Mo2Ru5 [R-3m, no. 166] was studied in HSE06, where its volume equals 13.9 Å³/atom.